We ran r2SCAN on FrUTaO6 (P2/c) and found that its enthalpy of formation is -3.1 eV per atom.
When LiYH2O (P4/mbm) is calculated with r2SCAN, the enthalpy of formation is -1.6 eV per atom.
When YbZnSn (P6_3mc) is calculated with r2SCAN, the enthalpy of formation is -0.6 eV per atom.
When Ba5Zr2O9 (P2/c) is calculated with r2SCAN, the enthalpy of formation is -3.3 eV per atom.